Computed values

## WI adsorbed on the W(110) surface
rev-vdW-DF2 results
remark: a pose with a barely broken bond is lower; some starts fell apart, so it may be short-lived
shortest bond from adsorbate W to surface W: 2.50 Å
W–I bond length in the adsorbate: 2.64 Å